First-principles data

compound & symmetry & case & functional & remark & electron affinity (EA) [eV] \\
\hline
S3Se3Sn2Zr & Cm & atomically thin sheet, 2 layers thick & rev-vdW-DF2 & doubtful & 5.72 \\
AsCd2I & R3m & (11-20) facet, 6.7 Å thick film & DFT (PBE) & - & 3.72 \\